Computed values

* ethanoic acid adsorbed on the clean (100) face of TaC, molecularly adsorbed at 0.78 per nm²: r2SCAN+rVV10 minimum O-Ta distance between adsorbate O and surface Ta 2.04 Å, min d(C–C) (adsorbate–substrate) 1.55 Å, largest C-O bond length change upon adsorption 0.207 Å, largest-magnitude change in C-C bond length on adsorption (signed) 0.016 Å, largest C-H bond length change upon adsorption 0.010 Å
* non-crystalline In-Zn oxide of metal composition In:Zn = 1:3, Zn atom (bonded to 4 O; 3.56 Å from the defect) at an O vacancy (charge 0; the missing O was bonded to 2 In and 1 Zn; nearest metals Zn at 1.2 Å, In at 1.9 Å, In at 2.1 Å, Zn at 3.2 Å and Zn at 3.4 Å): r2SCAN meta-GGA (remark: such values missed their lab check; a learned potential made the glass) ⁶⁷Zn C_Q 12.9 MHz, η (EFG) 0.45